Calculated properties

According to HSE06, Ta2W2CN3 [Pmm2] has a theoretical energy band gap of 0.00 eV. According to HSE06, Na2SiTeO6 [R3, rhombohedral] has a theoretical energy band gap of 5.26 eV. At the LDA level, ScZrRhCu [F-43m, cubic] (at 12 GPa) shows a theoretical energy band gap of 0.00 eV. According to WC, lithium aluminate (LiAlO2) [I-42d, tetragonal] has a theoretical energy band gap of 5.07 eV.